{"formula": "Ca2NBr", "sg": "R-3m", "xc": "HSE", "calculated lowest direct bandgap [eV]": 3.52}
{"formula": "B2C", "sg": "P4/mbm", "xc": "DD-RSH-CAM", "offset of the lowest direct gap above the band gap calculated with DD-RSH-CAM [eV]": 0.09}
{"formula": "BeAlBO₄", "sg": "Pc", "xc": "HSE", "enthalpy of formation [eV per atom]": -2.81}
{"formula": "Mn₅PtSn₂", "sg": "P4/mmm", "case": "double counting: fixed, kelvin: 600", "xc": "PBEsol+DMFT at 600 K with a fixed double counting, paramagnetic", "DMFT bandgap E_g in the PM phase [eV]": 0.0, "maximum single-axis long-lived local moment of the paramagnetic phase from DMFT [μ_B]": 3.6, "maximum instantaneous local moment along a single axis (DMFT) [μ_B]": 3.70}